formula  system  method  remark  electronic energy difference (singlet minus triplet) [eV]
gaseous CoCp(NCMe)  name: (acetonitrile)(cyclopentadienyl)cobalt  PBE0-D3(BJ)//ωB97X-D3(BJ)  the singlet is spin-contaminated, so the true gap may differ much; a ground state's spin is unsure  0.41
gaseous MnCp(CO)(PH3)  name: carbonyl(cyclopentadienyl)(phosphine)manganese  PBE0-D3(BJ)//ωB97X-D3(BJ)  the singlet is spin-contaminated, so the true gap may differ much; a ground state's spin is unsure  0.40